crystal; symmetry; system; method; remark; result
Hf(NH3)I4* → Hf(NH2)I4* + H* on Hf/N-terminated HfN(100); -; -; rev-vdW-DF2; "this method missed its lab check; a much lower path may exist"; ETS − EIS, with the adsorbed reactant as initial state 1.71 eV
Ga(CH3)(NH2)2···NH3 precursor complex on the gas-phase protolysis pathway to Ga(NH2)3 + CH4; -; singlet; PBE0-D3(BJ)//ωB97X-D3(BJ); not checked against measurements; ΔH_298 with respect to the isolated reactants -58.1 kJ mol⁻¹
SiCl4 adsorbed on Si-terminated PtSi(011) (axes b < a < c) precovered with 17.7 Pt per nm²; -; 1.58 nm² cell; optB88-vdW//rev-vdW-DF2; "the same calculation in rev-vdW-DF2 missed its lab check on clean surfaces; it binds differently on the clean surface"; E_ads − E_ads(clean surface), positive if weaker -0.23 eV
Co interstitial in a-TiSi2O6; -; mean over cells' lowest sites; r²SCAN; "not checked against measurements; a learned potential made the glass"; (3+/2+) thermodynamic transition level above the valence band edge 0.13 eV
amorphous In-Ga-O with In:Ga = 1:5; -; In atom (bonded to 5 O at 2.09 to 2.20 Å), defect-free, quenched sample 8; r²SCAN; "such values missed their lab check, which had only other elements; a learned potential made the glass; the sign means little, as η is near 1"; "QCC C_Q for In-115 243 MHz; asymmetry parameter η of the electric field gradient tensor 0.91"
GaN (gallium nitride); P6_3mc, No. 186; substitutional Li on the Ga site at a pure-screw threading dislocation (b = c), Burgers vector [0001], line along [0001], lowest core structure found, one defect per 10.4 Å of line; HSE06 on r²SCAN geometries; not checked against measurements; "most stable charge state at the dislocation core with the Fermi level at mid-gap 1 e; thermodynamically stable defect charge state in bulk, midgap Fermi level -2 e; core-site defect level (+1/0) above bulk Ev 2.15 eV; core-site defect level (0/-2) above bulk Ev 2.44 eV; ε(+1/0) − E_VBM in the bulk 0.03 eV; ε(0/-1) − E_VBM in the bulk 0.41 eV"
clean (110) surface of molybdenum; -; "band of the antisymmetric Mo-C stretch of C bonded to three Mo and O (mixed with the skeletal bend at C bonded to three Mo and O; one mode per cell) at the reacting site after the step CoCp(CO)2 → Co(C5H5)(CO)* + CO*, 1.1 nm² cell"; rev-vdW-DF2; "not checked against measurements; the product may have lower forms"; out-of-plane IR intensity per cell 0.1 km/mol
baddeleyite-type HfO2; -; pair made of the oxygen self-interstitial and an interstitial hydrogen atom, net spin 1 μB at charge +2 and 0 μB at charge +1, in a metastable form at charge +1; DD-r²SCAN; "the pair isn't bound at some charges; one vibration describes it poorly; one charge is only metastable; the host also self-traps holes; from an extrapolated curve; such barriers missed their lab check, and real ones can be far lower"; "classical h⁺ capture barrier (CCD curve crossing, q_initial = +1) 0.01 eV; Eb (Marcus), hole capture, q = +1 0.02 eV"
interstitial N transport along the Σ3 (112)[1-10] symmetric tilt grain boundary of CsCl-prototype RhAl; -; -; GGA-PBEsol; not checked against measurements; defect segregation energy with respect to bulk RhAl (negative = bound) -1.99 eV
HF2⁻-induced Ge–Ge cleavage of Ge(GeH3)(OH)2-GeH3 in water (cluster model for Ge); -; 1 further explicit water, etchant at 1 mol/L, associative path; PBE0-D3(BJ)/SMD//B3LYP-D4; "this method missed its lab check; with so few waters the separated reactants lie too high, so the etchant seems too reactive"; "complexation free energy at 25 °C (reactant complex minus separated reactants) 15.5 kJ mol⁻¹; G_rel of the 1st TS (forming Ge–F bond, 25 °C, zero at separated reactants) 60.0 kJ mol⁻¹; Gibbs free energy of the first intermediate (adduct) relative to the separated reactants at 25 °C 41.6 kJ mol⁻¹; ΔG_TS2 (Ge-Ge breaking, T = 25 °C, relative to the free reactants) 112.9 kJ mol⁻¹; Gibbs free energy change at 25 °C from the separated reactants to the second intermediate, with the bond broken and a new group bonded to the central atom 110.8 kJ mol⁻¹; Gibbs free energy of TS3 (2 H transfers) relative to the separated reactants at 25 °C 112.3 kJ mol⁻¹"
corundum (Al2O3); -; sodium substituting for aluminum, charge -1, spin 1/2, about C1 symmetry, nucleus: Al with 6 O at 1.81 to 2.04 Å, 1.88 Å from the atom with the most spin; PBEsol on HSE06 geometries; -; "²⁷Al quadrupolar coupling constant -5.42 MHz; Voronoi atomic spin population ρ -0.003 electrons"
α-cristobalite SiO2 (101) with silanol number αOH = 4.9 nm⁻² (single silanols); -; "Co atom (in CHCoO2; bonded to 2 O and C, and to 2 O of the surface) of the adsorbed product of the step O-Co(C5H5)* + HCOOH → O-Co(O2CH)* + CpH (earlier: CoCp2 binds at O-H and loses Cp as CpH), coverage 0.61 per nm²"; HSE06 ΔSCF on r²SCAN+rVV10 geometries; "not checked against measurements; the product may have lower forms; less sure, as electrons probably drifted into a level that the hole pulls down; about the mean of a spin-split line; functionals disagree widely; less sure for a transition metal in a compound"; Co 2p3/2 CLS vs. Co bonded to 7 C in the free CoCp(CO)2 molecule 2.52 eV
pristine AlN(10-10); -; "surface Al atom (bonded to 3 N, and to Co of the adsorbate; level with the adsorbate-free surface's top heavy atom) beside intact adsorbed CoCp(CO)2, coverage 1.08 per nm²"; r²SCAN on r²SCAN+rVV10 geometries; -; "net Bader charge of the aluminum atom in the ground state 2.31 e; final-state Bader charge of Al, including the core-hole charge 2.22 e"
N on O's site near the interface of Al2O3 on Al0.25Ga0.75N(0001); -; 1.1 Å into the amorphous Al2O3 from interface 2, the N face, (000-1), of Al0.25Ga0.75N against Al2O3, at a site bonded to 3 Al; HSE; "one site in one model; this method missed its lab check"; disproportionation energy U_eff for 2 D^q → D^(q+1) + D^(q−1), q = 0 1.21 eV
Si (Fd-3m) with Mg on 3.12% of the Si sites (1.5×10²¹ cm⁻³); -; periodic array of neutral dopants, at the undoped r2SCAN lattice, no spin-orbit coupling; TASK on r²SCAN geometries; "not checked against measurements; its carriers are neither clearly free nor bound"; "host-core-aligned shift of the conduction band minimum (CBM) with doping 0.169 eV; unfolded spectral weight of the conduction band minimum 92 %; Mg character of the CBM 1.0 %"
amorphous In2O3; -; "In atom (bonded to 6 O; 2.61 Å from the defect) at interstitial H (charge -1; as a hydroxyl; nearest metals In at 2.5 Å, In at 2.6 Å, In at 2.7 Å, In at 2.9 Å and In at 3.0 Å)"; r²SCAN; "such values missed their lab check, which had only other elements; a learned potential made the glass; it may ionize in a larger cell; metals trap two of the electrons, and in HSE06 such forms are almost never as stable as charge +1"; "QCC C_Q for In-115 -138 MHz; asymmetry parameter η of the electric field gradient tensor 0.89"
amorphous In-Zn oxide (In:Zn = 5:1); -; "H atom (of a hydroxyl; nearest O at 1.000 and 1.56 Å; its O has In at 2.14 Å (which has 5 O), In at 2.15 Å (6 O)) at interstitial H (charge -1; as a hydroxyl; nearest metals In at 2.6 Å, In at 2.7 Å, In at 2.7 Å, In at 3.0 Å and In at 3.1 Å)"; HSE06 on r²SCAN geometries; "such values missed their lab check, which had only other elements; a learned potential made the glass; it may ionize in a larger cell; metals trap two of the electrons, and in HSE06 such forms are almost never as stable as charge +1; includes a lasting rearrangement of the glass"; "C_Q(²H) 0.188 MHz; asymmetry parameter η of the electric field gradient tensor 0.08"
clean (111) surface of copper; -; "surface Cu atom (bonded to 9 Cu, and to O of the adsorbate; 0.1 Å above the adsorbate-free surface's top heavy atom; one of 2 alike) beside intact adsorbed SiMe2(OMe)2, coverage 1.14 per nm²"; r²SCAN ΔSCF on r²SCAN+rVV10 geometries; its lab check passed, but had no case like this; "Cu 2p3/2 core-level binding energy (CLBE, Fermi-level reference, aligned to one measured peak) 932.46 eV; Cu 2p3/2 BE shift from the substrate signal -0.34 eV; Cu 2p3/2 CLS in the initial-state approximation, relative to the substrate peak -0.42 eV; final-state (screening) contribution to the Cu 2p3/2 binding energy shift from the substrate line 0.08 eV"
gaseous PH2(CF3); -; name: (trifluoromethyl)phosphine; binary-encounter-Bethe (BEB) theory on G0W0 levels//ωB97X-D3(BJ); not checked against measurements; "σ_ion (total, electron impact, 100 eV) 8.80 Å²; σ_ion (total, electron impact, 200 eV) 7.62 Å²; σ_ion (total, electron impact, 500 eV) 4.83 Å²; σ_ion (total, electron impact, 1000 eV) 3.02 Å²"
Si2CN4; Aea2, No. 41; interstitial chromium atom, with the pure elements as reservoirs; rev-vdW-DF2 with HSE06 band edges; "a lower state may be missing; not checked against measurements"; "E_form (EF at midgap) 2.06 eV; stable charge state q at midgap EF 0.00 e"
clean (111) surface of gold; -; band of the antisymmetric deformation of CH3 bonded to N (4 modes per cell) at the reacting site after the step SiMe3(NMe2) → SiMe3* + NMe2*, 1.2 nm² cell; r²SCAN+rVV10; "not checked against measurements; the real surface's full reconstruction is left out; the product may have lower forms"; out-of-plane IR intensity per cell 3.3 km/mol
amorphous Ga-Zn-O with Ga:Zn = 1:5; -; "Zn atom (neighbours O at 1.91, 1.97, 2.02 and 2.16 Å; nearest metal Zn at 2.77 Å), defect-free, quenched sample 3"; HSE06 ΔSCF on r²SCAN geometries; "not checked against measurements; a learned potential made the glass"; Zn 2p core-level binding energy shift relative to the Zn average in the defect-free film -0.29 eV
amorphous InGaZnO4 with 6.9 OH per nm²; -; reaction O-H* + SiMe3(NHSiMe3) → O-SiMe3* + SiMe3(NH2) (first ligand exchange), 1.16 nm² cell; rev-vdW-DF2//r²SCAN+rVV10; "r2SCAN+rVV10 missed its lab check on barriers; one patch of a glass that a learned potential made"; "E_act (adsorbed reactants → TS) 1.04 eV; ΔE‡ relative to separated reactants -0.17 eV; reverse activation barrier Ea,r with respect to the adsorbed products 1.54 eV; largest energy rise from any state to any later state along the reaction coordinate, including product desorption 1.04 eV"
amorphous Ga-Zn-O with Ga:Zn = 5:1; -; "Zn atom (bonded to 4 O; 2.52 Å from the defect) at interstitial H (charge -1; as a hydroxyl; nearest metals Ga at 2.5 Å, Zn at 2.5 Å, Ga at 2.6 Å, Ga at 2.7 Å and Ga at 2.9 Å)"; r²SCAN; "not checked against measurements; a learned potential made the glass; metals trap two of the electrons; without the cell's charged background, about 0.2 eV higher per unit of positive charge; with the core hole its sign may differ"; "initial-state Zn 1s core-level shift (CLS) from the mean Zn binding energy in the defect-free film 0.04 eV; defect-induced initial-state shift in the Zn 1s binding energy of the same atom 0.07 eV"
beta-Ga2O3; C2/m, No. 12; sodium substituting for gallium, on the Ga site with 6 O neighbours at a mean 2.00 Å, net spin 2 μB at charge +2 and 1 μB at charge +1; DD-r²SCAN; "the host also self-traps holes; such values missed their lab check"; "vertical optical emission energy, defect to valence band, charge +1 before capture 0.12 eV; vertical optical ionization energy, hole to the valence band, initial charge state +2 2.63 eV"
initially bare TiN(100), with N replaced by O at 11.2 per nm²; -; recoil ejection of TiO from the surface, kick along the outward normal to the group TiO as a whole with ligands that it shared with its neighbours, which has 4 Ti-O and 3 O-Ti bonds to the surface and whose Ti lies 0.88 Å below the highest atom, 0.71 nm² cell at 0 K, one trajectory after a recoil of 7.328 eV, the departing fragment being the kicked atoms with any ligands that hung on them, less any that have broken away; r²SCAN molecular dynamics; -; "peak binding force on the escaping fragment 3.76 eV/Å; rise of the departing fragment at the peak restoring force 0.83 Å"
gaseous MoO2H(iPr-amd); -; name: (N,N'-diisopropylacetamidinato)hydridodioxomolybdenum; binary-encounter-Bethe (BEB) theory on G0W0 levels//ωB97X-D3(BJ); not checked against measurements; "σ_ion (total, electron impact, 10 eV) 0.172 Å²; σ_ion (total, electron impact, 12 eV) 0.890 Å²; σ_ion (total, electron impact, 15 eV) 4.02 Å²; σ_ion (total, electron impact, 20 eV) 11.5 Å²; σ_ion (total, electron impact, 30 eV) 22.5 Å²; σ_ion (total, electron impact, 50 eV) 31.9 Å²"
c-BN; -; pair made of magnesium substituting for boron and beryllium substituting for boron, charge -1, spin 1/2, about Cs symmetry, nucleus: N with 3 B at 1.50 to 1.52 Å and 1 Mg at 1.85 Å, 2.96 Å from the atom with the most spin; HSE; -; "¹⁴N Fermi contact hyperfine constant 1.90 MHz; dipolar hyperfine coupling T of ¹⁴N (A∥ = A_iso + 2T) 2.05 MHz; ¹⁴N quadrupole coupling constant e²qQ/h -3.01 MHz; ηQ 0.03; Voronoi atomic spin population ρ 0.032 electrons; integrated s spin density inside the atomic PAW sphere 0.001 electrons"
NiSi2 (nickel silicide); Fm-3m, No. 225; rhenium substituting for silicon; r²SCAN; not checked against measurements; dissolution energy of Re with elemental bulk Re and Si as reference states 1.23 eV
Si(001) surface covered with Si2N2O; -; Si dangling bond (backed by three Si, a centre of the Pb family) with added OH near the interface, 0.9 Å into the Si from interface 1; HISS; "one site in one model; the site was built around H, so may be tight; a lower structure may be missing; its depth differs with its charge; not checked against measurements"; "dissociation energy into the defect plus a free OH radical (positive if bound), charge 0 conserved 4.24 eV; Eb(OH) relative to the isolated OH radical, Eb > 0 if bound, EF = EV of Si 4.05 eV; OH binding energy vs. the free radical, positive when bound, EF at Si mid-gap 4.24 eV; binding energy (positive if bound) relative to a free OH radical, Fermi level at the CBM of Si 4.23 eV"
reaction Pt(MeCp)* + O* → Pt(cyclo[C(CH2)CHCHCHCH])* + OH* on Pt(111); -; -; optB88-vdW//rev-vdW-DF2; "the same calculation in rev-vdW-DF2 missed its lab check; the barrier may be too low, as DFT didn't follow the whole path"; activation barrier from reactants adsorbed at infinite separation 1.06 eV
monoclinic ZrO2; P2_1/c, No. 14; pair made of an interstitial hydrogen atom and chlorine substituting for oxygen, charge +1, spin 1/2, on the O site with 3 Zr at a mean 2.09 Å, about C1 symmetry, nucleus: Cl with 3 Zr at 2.44 to 2.64 Å and 4 O at 2.65 to 2.81 Å, part of the defect, 2.44 Å from the atom with the most spin; DD-PBE0 on HSE06 geometries; "this charge is never the stable one; the isotropic part lacks core polarization"; "Fermi contact term for ³⁵Cl -2.78 MHz; anisotropic ³⁵Cl hyperfine parameter b (A∥ = a + 2b) 0.90 MHz"